Simulation summary

DFT-r2SCAN run on orthorhombic Ag5 F2 O4 V1 (Amm2) finished: volume = 14.3 Å³ per atom
r2SCAN+rVV10 run on tetragonal Al1 Na1 Te2 (I4/mcm) finished: average QTAIM atomic volume of Na = 10.9 Å³, average QTAIM atomic volume of Al = 8.1 Å³, average QTAIM atomic volume of Te = 47.8 Å³
DFT-r2SCAN run on tetragonal Ga4 Ge2 Rh1 Sr1 (P4/mmm) finished: average QTAIM atomic volume of Sr = 18.8 Å³, average QTAIM atomic volume of Rh = 20.7 Å³, average QTAIM atomic volume of Ga = 16.6 Å³, average QTAIM atomic volume of Ge = 24.2 Å³
r2SCAN+rVV10 shifted to the HSE06 gap run on rhombohedral Rb1 S2 Tb1 (R3̄m) finished: static refractive index n(0) = 2.15, optical dielectric constant = 4.62, RI at 589 nm = 2.24, optical anisotropy Δn in the long-wavelength limit = 0.088, double refraction for 589 nm light = 0.111, reciprocal dispersive power = 16
DFT-r2SCAN run on orthorhombic Ac1 Mg1 Pt1 Zn2 (Imm2) finished: average Bader charge of Ac = 1.66 e, average Bader charge of Mg = 1.47 e, average Bader charge of Pt = -1.94 e, average Bader charge of Zn = -0.60 e
r2SCAN+rVV10 run on monoclinic C₈H₄Br₃N (P2₁/c) finished: calculated bandgap = 3.14 eV
DFT-r2SCAN run on cubic Fe4 Ir1 Nb1 (F4̄3m) finished: g(EF) = 0.98 per eV per atom
DFT-r2SCAN run on monoclinic Ga1 Ge2 Pd8 (C2/m) finished: absorption cross section per unit volume of a small sphere in water from 400 to 700 nm = 19 μm²/μm³, absorption cross section per unit volume of a small sphere in water from 700 to 1350 nm = 6.2 μm²/μm³
DFT-r2SCAN run on tetragonal Cr1 Ni9 Si2 (P4/mmm) finished: unscreened Drude ħω_p = 2.33 eV, minimum unscreened plasma energy over polarizations = 2.01 eV, lowest plasmon energy = 19.40 eV, Q_LSP (−ε′/ε″) at 633 nm = 0.40, fraction of incident sunlight absorbed by an opaque specimen = 34 %, daylight transmittance of a 10 nm film = 17 %
DFT-r2SCAN run on tetragonal Co1 Fe1 Rh2 (P4/mmm) finished: real part of the relative permittivity at 633 nm = -0.14, ε″(633 nm) = 24
r2SCAN+rVV10 run on orthorhombic As9 Ba5 (Fdd2) finished: volume = 30.2 Å³ per atom
DFT-r2SCAN run on tetragonal Li1 Rh2 Si2 (P4/mbm) finished: unscreened Drude ħω_p = 4.30 eV, minimum unscreened plasma energy over polarizations = 4.23 eV, lowest plasmon energy = 20.81 eV, fraction of incident sunlight absorbed by an opaque specimen = 48 %, daylight transmittance of a 10 nm film = 33 %, width of the energy range where the principal components of Re ε differ in sign = 0.00 eV
DFT-HSE06 run on orthorhombic B1 Cl1 N2 Sr2 (Pnma) finished: calculated lowest direct bandgap = 4.05 eV, bandgap calculated with spin–orbit coupling (SOC) = 3.89 eV
DFT-r2SCAN run on Nb2SnC MAX phase (P63/mmc) finished: g(EF) = 0.41 per eV per atom
DFT-r2SCAN run on cubic BaNbO₃ finished: absorption cross section per unit volume of a small sphere in water from 400 to 700 nm = 7.8 μm²/μm³, absorption cross section per unit volume of a small sphere in water from 700 to 1350 nm = 52 μm²/μm³
DFT-r2SCAN run on Sr2Ag2RuO6 (C2/m) finished: calculated density = 4.95 g/cm^3
DFT-HSE06 run on orthorhombic Br4 Cs1 Fe1 (Pnma) finished: highest Fe on-site moment magnitude within atom-centered spheres = 3.92 Bohr magnetons, highest Br on-site moment magnitude within atom-centered spheres = 0.13 Bohr magnetons
DFT-r2SCAN run on hexagonal B2 La1 Mg1 Ni8 (P6/mmm) finished: interband ε2 at 0.5 eV = 69, interband ε2 at 0.75 eV = 59, interband ε2 at 1 eV = 51, interband ε2 at 1.25 eV = 40, interband ε2 at 1.5 eV = 31, interband ε2 at 2 eV = 24
r2SCAN+rVV10 run on Cs3AgSe2 (R-3c) finished: ΔHf = -1.07 eV/atom
DFT-r2SCAN run on SrIrSiN (P4/nmm) finished: elastic stiffness constant C11 = 201 GPa, elastic stiffness constant C12 = 102 GPa, elastic stiffness constant C13 = 87.0 GPa, elastic stiffness constant C33 = 237 GPa, elastic stiffness constant C44 = 66.1 GPa, elastic stiffness constant C66 = 98.9 GPa
DFT-r2SCAN run on tetragonal Au1 La2 (I4/mcm) finished: lanthanum 5d occupation number per atom = 2.2, occupied La 5d band center relative to the Fermi level = -1.33 eV, lanthanum 4f occupation number per atom = 0.1, occupied La 4f band center relative to the Fermi level = -1.49 eV, gold 5d occupation number per atom = 9.5, occupied Au 5d band center relative to the Fermi level = -4.99 eV
DFT-r2SCAN run on orthorhombic Ga9 Ir4 Ti11 (Cmmm) finished: magnetic moment = 0.00 Bohr magnetons per atom
DFT-r2SCAN run on rhombohedral ordered Hf₀.₇₅Zr₀.₂₅Co₂ (R3m) finished: volume = 13.7 Å³ per atom
DFT-r2SCAN run on NbFe4B2 (Cmmm) finished: width of the energy range where the principal components of Re ε differ in sign = 0.00 eV, average imaginary part of the interband relative permittivity (800–2500 nm) = 52
r2SCAN+U run on monoclinic Fe2 Ge3 O8 (C2/m) finished: distance between the nearest germanium and oxygen atoms = 1.86 Å, distance between the nearest iron and oxygen atoms = 1.98 Å
r2SCAN+rVV10 run on cubic Cd1 Dy2 Te4 (Fd3̄m) finished: average Bader charge of Dy = 1.79 e, average Bader charge of Cd = 0.68 e, average Bader charge of Te = -1.06 e
r2SCAN+rVV10 run on monoclinic Se1 Ta2 Te2 (C2/m) finished: Vzz at the Se nucleus = -9.51 ×10²¹ V/m², EFG asymmetry parameter η at the Se site = 0.67
DFT-r2SCAN run on Ni4InSb12 (Im-3) finished: average QTAIM atomic volume of Ni = 14.0 Å³, average QTAIM atomic volume of In = 24.5 Å³, average QTAIM atomic volume of Sb = 26.3 Å³
DFT-r2SCAN run on monoclinic Ag1 Au5 (Cm) finished: volume = 17.5 Å³ per atom
DFT-r2SCAN run on Zr3Ni6Ge5 (Pmmn) finished: zirconium 4d density of states at the Fermi energy per eV per zirconium atom = 0.52, nickel 3d density of states at the Fermi energy per eV per nickel atom = 0.54, germanium 4s density of states at the Fermi energy per eV per germanium atom = 0.014, germanium 4p density of states at the Fermi energy per eV per germanium atom = 0.22
r2SCAN+U run on Ba3Co3(TeO6)(PO4)2 (P321) finished: tellurium 5s occupation number per atom = 0.7, DOS-weighted average of E − E_VBM over occupied Te 5s states = -9.54 eV, tellurium 5p occupation number per atom = 1.2, DOS-weighted average of E − E_VBM over occupied Te 5p states = -5.65 eV, oxygen 2p occupation number per atom = 5.2, DOS-weighted average of E − E_VBM over occupied O 2p states = -3.43 eV
DFT-r2SCAN run on tetragonal Al4 Pt3 Sr2 Zn1 (P4̄m2) finished: g(EF) = 0.52 per eV per atom